Computed values

formula & symmetry & system & functional & result \\
\hline
MgLaCuP$_2$ & P3m1, #156 & (11-20) in-plane biaxial strain of -2.4%, no out-of-plane cell relaxation & PET-MAD-S 1.6+D3(BJ) (machine-learned potential) & energy relative to the unstrained cell 14.16 meV/atom; mean in-plane stress, positive in tension -4.953 GPa \\
Sr$_2$Y & R-3m, #166 & - & r²SCAN & density of states within about 0.2 eV of the Fermi level 2.069 states/eV per atom; mean Fermi velocity 1.798 10⁵ m/s; Drude plasma energy (mean over directions) 2.488 eV; Drude plasma energy (along c) 2.949 eV; resistivity times mean free path, ρλ (mean over directions) 18.00 10⁻¹⁶ Ω m²; resistivity times mean free path, ρλ (in the basal plane) 20.53 10⁻¹⁶ Ω m² \\